Simulation summary

RPA@r²SCAN run on LaN (space group No. 194) finished: formation energy = -1.29 eV per atom; vs measured: LaN (cubic, Fm-3m): formation enthalpy = -299.2 kJ/mol (298 K)
HSE06 run on CdCu2ZnO4 (space group No. 111) finished: formation energy = -0.88 eV per atom
LDA run on BaPd4O8 (space group No. 166) finished: formation energy = -1.15 eV per atom
MACE-MPA-0 (machine-learned potential) run on Ca2RhPdGa (space group No. 44) finished: formation energy = -0.72 eV per atom
TM run on Mg3GeTe4 (space group No. 121) finished: formation energy = -0.53 eV per atom
MACE-MPA-0 (machine-learned potential) run on CaMg2P2O8 (space group P-3) finished: formation energy = -2.88 eV per atom
HSE06 run on ZrSn3Se8 (space group No. 10) (remark: doubtful: it includes the strain energy of another functional's geometry) finished: formation energy = -0.59 eV per atom
HSE06 run on ZrRuFeGe (space group No. 216) finished: formation energy = -0.39 eV per atom
PBEsol run on Nb3Mo3Al2C4 (space group P3m1) finished: formation energy = -0.30 eV per atom
HSE06 run on Ba4SrTe5 (space group No. 139) finished: formation energy = -2.02 eV per atom
r²SCAN+rVV10 run on H2InBr5 (space group No. 1) (remark: doubtful: it includes the strain energy of another functional's geometry) finished: formation energy = -0.76 eV per atom
MACE-MPA-0 (machine-learned potential) run on CdZnSSe (space group No. 31) finished: formation energy = -0.69 eV per atom
r²SCAN+D3(BJ) run on Hf3GeO8 (space group No. 47) finished: formation energy = -3.23 eV per atom
MACE-MPA-0 (machine-learned potential) run on Ti3InO (space group No. 65) finished: formation energy = -1.14 eV per atom
r2SCAN run on Sr2AlO4 (space group I4/mmm) finished: formation energy = -2.90 eV per atom
HSE06 run on La2Ir (space group P-3m1) finished: formation energy = -0.68 eV per atom
LDA run on Mg2MoO5 (space group Cmcm) (remark: doubtful: it includes the strain energy of another functional's geometry) finished: formation energy = -2.65 eV per atom
r²SCAN+D3(BJ) run on HfZrO4 (space group No. 31) (remark: doubtful: it includes the strain energy of another functional's geometry) finished: formation energy = -3.73 eV per atom
LDA run on TiVMoCo (space group No. 216) finished: formation energy = -0.25 eV per atom
rSCAN run on CuAl3As2Te2 (space group P-4m2) (remark: doubtful: it includes the strain energy of another functional's geometry) finished: formation energy = -0.52 eV per atom
r2SCAN run on KRb4CuO2Se (space group No. 123) finished: formation energy = -1.21 eV per atom
MACE-MPA-0 (machine-learned potential) run on Cu2Pt3 (space group No. 164) finished: formation energy = 0.12 eV per atom
optB88-vdW run on monoclinic Cu2SiS3 finished: formation energy = -0.57 eV per atom
PBEsol run on InAl4Sb5 (space group No. 119) finished: formation energy = -0.10 eV per atom